Computed values

[PET-OMAD-S (machine-learned potential)] gamma-Ba₄O₉Ta₂ [P6₃/m], biaxial ε∥ = -1.2%, (0001) plane: lowest optical phonon at the zone centre (negative if imaginary) = 32.95 cm⁻¹
[PET-OMAD-S+D3(BJ) (machine-learned potential)] ordered In₀.₂₅Ga₀.₇₅Te [P3m1]: lowest optical phonon at the zone centre (negative if imaginary) = 24.54 cm⁻¹
[MACE-MPA-0 (machine-learned potential)] coloradoite (mercury telluride), +0.8% uniaxial deformation along [110]: lowest optical phonon at the zone centre (negative if imaginary) = 94.88 cm⁻¹
[DFT (PBE)] CoMn₂Pd [P4/mmm]: lowest optical phonon at the zone centre (negative if imaginary) = 149.9 cm⁻¹
[r2SCAN+rVV10] 1T-niobium diselenide [P3̄m1]: lowest optical phonon at the zone centre (negative if imaginary) = 151.1 cm⁻¹
[SevenNet-l3i5 (machine-learned potential)] Ni₂PdRuSi₄ [Pm] (remark: doubtful: it relaxed to a cell whose proportions differ from the given one's by over 8%): lowest optical phonon at the zone centre (negative if imaginary) = 103.2 cm⁻¹
[PBE+D3(BJ)] ordered InSe₀.₅S₀.₅ [P6₃mc], under 2 GPa: lowest optical phonon at the zone centre (negative if imaginary) = 26.49 cm⁻¹
[PET-OMat-S (machine-learned potential)] Au₃CuSn₄ [P2/m]: lowest optical phonon at the zone centre (negative if imaginary) = 31.69 cm⁻¹
[spline MEAM (force field)] titanium [P6/mmm], +1% uniaxial deformation along [112̄0]: lowest optical phonon at the zone centre (negative if imaginary) = 131.1 cm⁻¹
[DFT (PBEsol)] LiInO2 [I41/amd], +1.2% biaxial strain in the (001) plane: lowest optical phonon at the zone centre (negative if imaginary) = 138.8 cm⁻¹, mean electronic relative permittivity = 4.474, long-wavelength refractive index (mean over directions) = 2.115, birefringence (extraordinary less ordinary index) = -0.023
[PET-OMat-S+D3(BJ) (machine-learned potential)] BGaP₂ [R3m], biaxial ε∥ = -4.5%, (0001) plane: lowest optical phonon at the zone centre (negative if imaginary) = 131.2 cm⁻¹
[PET-MAD-S 1.6 (machine-learned potential)] AsI₂RbSr₂ [P6̄m2]: lowest optical phonon at the zone centre (negative if imaginary) = 41.84 cm⁻¹
[Tersoff (force field)] GeSi₂ [C2/m], uniaxially strained by +3.6% along [100], zero transverse strain: lowest optical phonon at the zone centre (negative if imaginary) = 152.6 cm⁻¹
[SevenNet-l3i5 (machine-learned potential)] S₄SnTi [Pc]: lowest optical phonon at the zone centre (negative if imaginary) = 63.46 cm⁻¹
[WC] Na3As-type sodium antimonide, biaxial ε∥ = -0.75%, (0001) plane: lowest optical phonon at the zone centre (negative if imaginary) = 48.52 cm⁻¹
[rigid-ion Morse (force field)] ilmenite magnesium metastannate: lowest optical phonon at the zone centre (negative if imaginary) = 166.3 cm⁻¹
[PW91] löllingite-type ruthenium diarsenide, biaxial ε∥ = +2.4%, (001) plane: lowest optical phonon at the zone centre (negative if imaginary) = 119.7 cm⁻¹
[DFT (PBEsol)] BaINSr [R3m]: lowest optical phonon at the zone centre (negative if imaginary) = 57.24 cm⁻¹
[DFT (PBE)] SSbScTe₂, nanosheet: lowest optical phonon at the zone centre (negative if imaginary) = 58.81 cm⁻¹
[optB86b-vdW] hcp Ru [P63/mmc], +2.25% biaxial strain in the (0001) plane: lowest optical phonon at the zone centre (negative if imaginary) = 190.5 cm⁻¹
[DFT (PBEsol)] scandium nitride [P6₃mc], constrained to the InN lattice: lowest optical phonon at the zone centre (negative if imaginary) = 170.2 cm⁻¹
[PET-MAD-S 1.6 (machine-learned potential)] B₃Ru₂ [P6₃/mmc], biaxial ε∥ = -0.5%, (0001) plane: lowest optical phonon at the zone centre (negative if imaginary) = 107.0 cm⁻¹
[PET-OMAD-S (machine-learned potential)] AsCd₂Cl [R3̄m]: lowest optical phonon at the zone centre (negative if imaginary) = -38.38 cm⁻¹
[DFT-LDA] lead telluride, nanosheet: lowest optical phonon at the zone centre (negative if imaginary) = 34.92 cm⁻¹
[PET-OMat-S (machine-learned potential)] LaNaS₆Sn₂ [P4/mmm]: lowest optical phonon at the zone centre (negative if imaginary) = -117.1 cm⁻¹
[DFT (PBEsol)] Ba₂O₆SnZr [P4/mmm], biaxial ε∥ = +3.6%, (110) plane: lowest optical phonon at the zone centre (negative if imaginary) = 54.18 cm⁻¹, mean electronic relative permittivity = 4.765, long-wavelength refractive index (mean over directions) = 2.183
[PET-MAD-S 1.6 (machine-learned potential)] In4S3Se3 [R32], -2.4% biaxial strain in the (10-10) plane: lowest optical phonon at the zone centre (negative if imaginary) = 53.22 cm⁻¹
[rigid-ion Morse (force field)] ordered Sn₀.₂₅Si₀.₇₅O₂ [Fmm2]: lowest optical phonon at the zone centre (negative if imaginary) = -55.46 cm⁻¹
[PET-OMAD-S (machine-learned potential)] AlTaO4 [Cmmm], at 6 GPa: lowest optical phonon at the zone centre (negative if imaginary) = 104.8 cm⁻¹
[DFT (PBEsol)] AlIn₂P₂Sb [Imm2], biaxial ε∥ = +1.5%, (100) plane: lowest optical phonon at the zone centre (negative if imaginary) = 48.34 cm⁻¹
[DFT (PBE)] tetragonal hafnium oxide, biaxial ε∥ = -1.5%, (110) plane: lowest optical phonon at the zone centre (negative if imaginary) = 75.91 cm⁻¹, mean electronic relative permittivity = 5.054; vs experiment: unstrained HfO2 (phase not stated): electronic permittivity 4 (refractive index squared)
[SevenNet-l3i5+D3(BJ) (machine-learned potential)] HfO₆Sr₂Ti [I4/m]: lowest optical phonon at the zone centre (negative if imaginary) = -38.17 cm⁻¹